DFT results

Crystal & Space group & Method & Remark & E_f [eV/atom] \\
\hline
KBaSb & P63/mmc & r2SCAN meta-GGA & - & -1.02 \\
Pt₅GeSi₃ & Amm2 & MS-B86bl & doubtful: it includes the strain energy of another functional's geometry & -0.31 \\